| Formula | Symmetry | Method | Result |
|---|---|---|---|
| monoclinic Sc2Y2BCl5 | #12 | r²SCAN | intraband plasma frequency 2.16 eV; root-mean-square Fermi velocity 3.37 ×10⁵ m/s; ρ_0λ product 37.3 ×10⁻¹⁶ Ω m²; lowest plasma frequency ω_p 0.84 eV; largest principal plasma frequency 3.49 eV; ρλ along the most favorable axis 14.5 ×10⁻¹⁶ Ω m² |
| tetragonal Al4Ta2Ca | #139 | r²SCAN | intraband plasma frequency 4.03 eV; root-mean-square Fermi velocity 4.68 ×10⁵ m/s; ρ_0λ product 15.7 ×10⁻¹⁶ Ω m²; lowest plasma frequency ω_p 3.59 eV; largest principal plasma frequency 4.80 eV; ρλ along the most favorable axis 11.1 ×10⁻¹⁶ Ω m² |
| orthorhombic Ag6YCa5 | #65 | r²SCAN | intraband plasma frequency 4.92 eV; root-mean-square Fermi velocity 5.59 ×10⁵ m/s; ρ_0λ product 12.3 ×10⁻¹⁶ Ω m²; lowest plasma frequency ω_p 4.52 eV; largest principal plasma frequency 5.24 eV; ρλ along the most favorable axis 11.0 ×10⁻¹⁶ Ω m² |
| monoclinic Al2Au4Sc3 | #12 | r²SCAN | intraband plasma frequency 4.12 eV; root-mean-square Fermi velocity 5.18 ×10⁵ m/s; ρ_0λ product 15.9 ×10⁻¹⁶ Ω m²; lowest plasma frequency ω_p 3.13 eV; largest principal plasma frequency 4.79 eV; ρλ along the most favorable axis 11.8 ×10⁻¹⁶ Ω m² |
| tetragonal Al2Nb3 | #127 | r²SCAN | intraband plasma frequency 3.57 eV; root-mean-square Fermi velocity 4.81 ×10⁵ m/s; ρ_0λ product 19.1 ×10⁻¹⁶ Ω m²; lowest plasma frequency ω_p 2.78 eV; largest principal plasma frequency 4.77 eV; ρλ along the most favorable axis 10.7 ×10⁻¹⁶ Ω m² |
| Rb5F6 | C2/m | r²SCAN | intraband plasma frequency 0.77 eV; root-mean-square Fermi velocity 0.61 ×10⁵ m/s; ρ_0λ product 64.4 ×10⁻¹⁶ Ω m²; lowest plasma frequency ω_p 0.11 eV; largest principal plasma frequency 1.33 eV; ρλ along the most favorable axis 22.6 ×10⁻¹⁶ Ω m² |
| tetragonal Al4Ga3CuBa2 | #115 | r²SCAN | intraband plasma frequency 3.55 eV; root-mean-square Fermi velocity 5.57 ×10⁵ m/s; ρ_0λ product 23.5 ×10⁻¹⁶ Ω m²; lowest plasma frequency ω_p 2.39 eV; largest principal plasma frequency 4.01 eV; ρλ along the most favorable axis 18.8 ×10⁻¹⁶ Ω m² |
| Y3NiGa3Sn2 | P-62m | r²SCAN | intraband plasma frequency 3.50 eV; root-mean-square Fermi velocity 4.35 ×10⁵ m/s; ρ_0λ product 19.0 ×10⁻¹⁶ Ω m²; lowest plasma frequency ω_p 3.34 eV; largest principal plasma frequency 3.58 eV; ρλ along the most favorable axis 18.4 ×10⁻¹⁶ Ω m² |
| tetragonal Ag4La3Ba | #123 | r²SCAN | intraband plasma frequency 4.31 eV; root-mean-square Fermi velocity 5.03 ×10⁵ m/s; ρ_0λ product 13.9 ×10⁻¹⁶ Ω m²; lowest plasma frequency ω_p 4.28 eV; largest principal plasma frequency 4.38 eV; ρλ along the most favorable axis 13.7 ×10⁻¹⁶ Ω m² |
| cubic ZnCo2Hf | #225 | r²SCAN | intraband plasma frequency 3.36 eV; root-mean-square Fermi velocity 3.68 ×10⁵ m/s; ρ_0λ product 17.9 ×10⁻¹⁶ Ω m² |
| rhombohedral Au2AgPtBa6 | #146 | r²SCAN | intraband plasma frequency 1.85 eV; root-mean-square Fermi velocity 2.94 ×10⁵ m/s; ρ_0λ product 45.9 ×10⁻¹⁶ Ω m²; lowest plasma frequency ω_p 1.69 eV; largest principal plasma frequency 2.14 eV; ρλ along the most favorable axis 38.0 ×10⁻¹⁶ Ω m² |
| cubic Zn2Ti3N | #213 | r²SCAN | intraband plasma frequency 2.17 eV; root-mean-square Fermi velocity 1.70 ×10⁵ m/s; ρ_0λ product 22.5 ×10⁻¹⁶ Ω m²; current spin polarisation P 51 % |
| tetragonal Zn7Sr2Si | #115 | r²SCAN | intraband plasma frequency 5.37 eV; root-mean-square Fermi velocity 7.12 ×10⁵ m/s; ρ_0λ product 12.7 ×10⁻¹⁶ Ω m²; lowest plasma frequency ω_p 3.82 eV; largest principal plasma frequency 6.00 eV; ρλ along the most favorable axis 10.2 ×10⁻¹⁶ Ω m² |
| ZrRhZnAl | F-43m | r²SCAN | intraband plasma frequency 1.37 eV; root-mean-square Fermi velocity 1.98 ×10⁵ m/s; ρ_0λ product 58.0 ×10⁻¹⁶ Ω m² |
| Mn2Rh3In | Cmmm | r²SCAN | intraband plasma frequency 3.75 eV; root-mean-square Fermi velocity 4.37 ×10⁵ m/s; ρ_0λ product 16.4 ×10⁻¹⁶ Ω m²; lowest plasma frequency ω_p 2.06 eV; largest principal plasma frequency 4.66 eV; ρλ along the most favorable axis 10.3 ×10⁻¹⁶ Ω m² |
| monoclinic AlGa4Ba2 | #11 | r²SCAN | intraband plasma frequency 2.64 eV; root-mean-square Fermi velocity 4.39 ×10⁵ m/s; ρ_0λ product 33.5 ×10⁻¹⁶ Ω m²; lowest plasma frequency ω_p 1.94 eV; largest principal plasma frequency 3.27 eV; ρλ along the most favorable axis 24.2 ×10⁻¹⁶ Ω m² |
| orthorhombic In5MgSc2 | #55 | r²SCAN | intraband plasma frequency 4.62 eV; root-mean-square Fermi velocity 7.06 ×10⁵ m/s; ρ_0λ product 17.5 ×10⁻¹⁶ Ω m²; lowest plasma frequency ω_p 4.30 eV; largest principal plasma frequency 4.82 eV; ρλ along the most favorable axis 15.4 ×10⁻¹⁶ Ω m² |
| cubic Al12MgY4 | #229 | r²SCAN | intraband plasma frequency 3.64 eV; root-mean-square Fermi velocity 4.92 ×10⁵ m/s; ρ_0λ product 20.5 ×10⁻¹⁶ Ω m² |
| monoclinic Re2Yb3O10 | #12 | r²SCAN | intraband plasma frequency 0.38 eV; root-mean-square Fermi velocity 0.22 ×10⁵ m/s; ρ_0λ product 81.3 ×10⁻¹⁶ Ω m²; lowest plasma frequency ω_p 0.27 eV; largest principal plasma frequency 0.43 eV; ρλ along the most favorable axis 62.7 ×10⁻¹⁶ Ω m² |
| tetragonal Ga3Rh4MgSr2 | #115 | r²SCAN | intraband plasma frequency 3.14 eV; root-mean-square Fermi velocity 4.60 ×10⁵ m/s; ρ_0λ product 24.5 ×10⁻¹⁶ Ω m²; lowest plasma frequency ω_p 2.45 eV; largest principal plasma frequency 3.43 eV; ρλ along the most favorable axis 20.7 ×10⁻¹⁶ Ω m² |
| monoclinic In5Ti7 | #12 | r²SCAN | intraband plasma frequency 1.29 eV; root-mean-square Fermi velocity 1.28 ×10⁵ m/s; ρ_0λ product 40.9 ×10⁻¹⁶ Ω m²; lowest plasma frequency ω_p 1.05 eV; largest principal plasma frequency 1.47 eV; ρλ along the most favorable axis 31.5 ×10⁻¹⁶ Ω m² |
| orthorhombic Cu4YGe2 | #65 | r²SCAN | intraband plasma frequency 6.00 eV; root-mean-square Fermi velocity 8.76 ×10⁵ m/s; ρ_0λ product 12.4 ×10⁻¹⁶ Ω m²; lowest plasma frequency ω_p 5.52 eV; largest principal plasma frequency 6.69 eV; ρλ along the most favorable axis 10.6 ×10⁻¹⁶ Ω m² |
| tetragonal Sn3Ru4Nb | #139 | r²SCAN | intraband plasma frequency 3.12 eV; root-mean-square Fermi velocity 4.53 ×10⁵ m/s; ρ_0λ product 25.0 ×10⁻¹⁶ Ω m²; lowest plasma frequency ω_p 2.14 eV; largest principal plasma frequency 3.50 eV; ρλ along the most favorable axis 19.5 ×10⁻¹⁶ Ω m² |
| monoclinic Y4SiAsTe2 | #10 | r2SCAN+rVV10 | intraband plasma frequency 3.47 eV; root-mean-square Fermi velocity 6.81 ×10⁵ m/s; ρ_0λ product 28.3 ×10⁻¹⁶ Ω m²; lowest plasma frequency ω_p 3.07 eV; largest principal plasma frequency 3.69 eV; ρλ along the most favorable axis 26.0 ×10⁻¹⁶ Ω m² |
| tetragonal AgBa2S2I2 | #139 | r2SCAN+rVV10 | intraband plasma frequency 2.46 eV; root-mean-square Fermi velocity 8.16 ×10⁵ m/s; ρ_0λ product 66.5 ×10⁻¹⁶ Ω m²; lowest plasma frequency ω_p 0.11 eV; largest principal plasma frequency 3.02 eV; ρλ along the most favorable axis 44.4 ×10⁻¹⁶ Ω m² |
| Zr8Ag | I4/mmm | r²SCAN | intraband plasma frequency 4.20 eV; root-mean-square Fermi velocity 3.09 ×10⁵ m/s; ρ_0λ product 9.24 ×10⁻¹⁶ Ω m²; lowest plasma frequency ω_p 3.00 eV; largest principal plasma frequency 5.91 eV; ρλ along the most favorable axis 4.79 ×10⁻¹⁶ Ω m² |
| tetragonal Pt12Rh3Fe | #123 | r²SCAN | intraband plasma frequency 5.37 eV; root-mean-square Fermi velocity 3.71 ×10⁵ m/s; ρ_0λ product 7.53 ×10⁻¹⁶ Ω m²; lowest plasma frequency ω_p 4.47 eV; largest principal plasma frequency 5.77 eV; ρλ along the most favorable axis 6.65 ×10⁻¹⁶ Ω m² |
| orthorhombic PtZr4N2 | #63 | r²SCAN | intraband plasma frequency 3.58 eV; root-mean-square Fermi velocity 4.02 ×10⁵ m/s; ρ_0λ product 16.0 ×10⁻¹⁶ Ω m²; lowest plasma frequency ω_p 2.50 eV; largest principal plasma frequency 4.50 eV; ρλ along the most favorable axis 10.5 ×10⁻¹⁶ Ω m² |
| tetragonal GaAu3Ba | #107 | r²SCAN | intraband plasma frequency 4.08 eV; root-mean-square Fermi velocity 6.07 ×10⁵ m/s; ρ_0λ product 20.0 ×10⁻¹⁶ Ω m²; lowest plasma frequency ω_p 3.41 eV; largest principal plasma frequency 4.37 eV; ρλ along the most favorable axis 18.0 ×10⁻¹⁶ Ω m² |
| monoclinic Al5Si | #8 | r²SCAN | intraband plasma frequency 10.71 eV; root-mean-square Fermi velocity 13.4 ×10⁵ m/s; ρ_0λ product 5.99 ×10⁻¹⁶ Ω m²; lowest plasma frequency ω_p 10.24 eV; largest principal plasma frequency 11.17 eV; ρλ along the most favorable axis 5.60 ×10⁻¹⁶ Ω m² |
| monoclinic Ag3PtSr2 | #8 | r²SCAN | intraband plasma frequency 3.72 eV; root-mean-square Fermi velocity 6.35 ×10⁵ m/s; ρ_0λ product 23.9 ×10⁻¹⁶ Ω m²; lowest plasma frequency ω_p 3.36 eV; largest principal plasma frequency 4.12 eV; ρλ along the most favorable axis 19.3 ×10⁻¹⁶ Ω m² |
| orthorhombic AlNiV | #63 | r²SCAN | intraband plasma frequency 3.49 eV; root-mean-square Fermi velocity 2.51 ×10⁵ m/s; ρ_0λ product 11.3 ×10⁻¹⁶ Ω m²; lowest plasma frequency ω_p 2.99 eV; largest principal plasma frequency 4.01 eV; ρλ along the most favorable axis 8.43 ×10⁻¹⁶ Ω m² |